Calculated properties

| Formula | Space group | Theory | Formation energy [eV/atom] |
|---|---|---|---|
| PdPtNi2Ge2 | P4mm | DFT-PBEsol | -0.47 |
| Al4GaN4As | Imm2 | DFT-PBEsol | -0.88 |